According to transition-state theory on r2SCAN+rVV10, the reaction O-Ni(C5H5)* + H2O → O-Ni(OH)* + CpH (co-reactant's ligand exchange; following O-H* + NiCp2 → O-Ni(C5H5)* + CpH; the grafted Ni is bonded to one O of the surface) on α-cristobalite SiO2(101) surface with a single-silanol density of 4.9 nm⁻² (surface cell area 1.63 nm²) (remark: this method missed its lab check on barriers; a higher saddle may lie on the way; the products lie above the transition state) has a log10 of the rate of crossing the barrier in s⁻¹ (from the gas at 1 Torr, per free site, 100 °C) of -2.6, a log10 of the rate of crossing the barrier in s⁻¹ (from the gas at 1 Torr, per free site, 200 °C) of -1.7, a log10 of the rate of crossing the barrier in s⁻¹ (from the gas at 1 Torr, per free site, 300 °C) of -1.1, a log10 of the rate of crossing the barrier in s⁻¹ (from the gas at 1 Torr, per free site, 400 °C) of -0.6, a log10 of the rate constant of crossing the barrier in s⁻¹ (from the adsorbed state, 100 °C) of -1.7 and a log10 of the rate constant of crossing the barrier in s⁻¹ (from the adsorbed state, 200 °C) of 1.3.
At the transition-state theory on rev-vdW-DF2//r2SCAN+rVV10 level, the reaction GeCl2(g) + H* → GeHCl2* (insertion in a surface bond) at a surface Si atom on Si(111) surface covered with adsorbed hydrogen (surface cell area 1.15 nm²) (remark: not checked against measurements) shows a log10 of the rate of crossing the barrier in s⁻¹ (from the gas at 1 Torr, per free site, 400 °C) of -4.9, a log10 of the rate of crossing the barrier in s⁻¹ (from the gas at 1 Torr, per free site, 600 °C) of -3.4, a log10 of the rate of crossing the barrier in s⁻¹ (from the gas at 1 Torr, per free site, 800 °C) of -2.4, a log10 of the rate of crossing the barrier in s⁻¹ (from the gas at 1 Torr, per free site, 1000 °C) of -1.7, a log10 of the rate constant of crossing the barrier in s⁻¹ (from the adsorbed state, 400 °C) of 3.5 and a log10 of the rate constant of crossing the barrier in s⁻¹ (from the adsorbed state, 600 °C) of 5.4.
At the transition-state theory on rev-vdW-DF2//r2SCAN+rVV10 level, the ligand transfer F* + SiCl(CH3)3 → Cl* + SiF(CH3)3, which hands Cl to a top Si atom (originally bonded to 3 N and 1 F) on β-Si3N4(0001) with 6.0 F and 6.0 NH per nm² (1.50 nm² cell) (remark: r2SCAN+rVV10 missed its lab check on barriers) shows a log10 of the rate of crossing the barrier in s⁻¹ (from the gas at 1 Torr, per free site, 150 °C) of -24.9, a log10 of the rate of crossing the barrier in s⁻¹ (from the gas at 1 Torr, per free site, 250 °C) of -20.2, a log10 of the rate of crossing the barrier in s⁻¹ (from the gas at 1 Torr, per free site, 350 °C) of -16.9, a log10 of the rate constant of crossing the barrier in s⁻¹ (from the adsorbed state, 150 °C) of -17.4, a log10 of the rate constant of crossing the barrier in s⁻¹ (from the adsorbed state, 250 °C) of -12.0 and a log10 of the rate constant of crossing the barrier in s⁻¹ (from the adsorbed state, 350 °C) of -8.3.
At the transition-state theory on rev-vdW-DF2//r2SCAN+rVV10 level, the reaction H2S(g) → SH* + H* (dissociative adsorption; SH goes to the Ge adatom and H to the Ge rest atom) at an adatom and the nearest rest atom (bare Ge and bare Ge) on clean Ge(111)-2x2, adatom model (surface cell area 1.66 nm²) (remark: r2SCAN+rVV10 missed its lab check on barriers) shows a log10 of the rate of crossing the barrier in s⁻¹ (from the gas at 1 Torr, per free site, 300 °C) of 2.4, a log10 of the rate of crossing the barrier in s⁻¹ (from the gas at 1 Torr, per free site, 400 °C) of 2.4, a log10 of the rate of crossing the barrier in s⁻¹ (from the gas at 1 Torr, per free site, 500 °C) of 2.4, a log10 of the rate constant of crossing the barrier in s⁻¹ (from the adsorbed state, 300 °C) of 9.1, a log10 of the rate constant of crossing the barrier in s⁻¹ (from the adsorbed state, 400 °C) of 9.3 and a log10 of the rate constant of crossing the barrier in s⁻¹ (from the adsorbed state, 500 °C) of 9.4.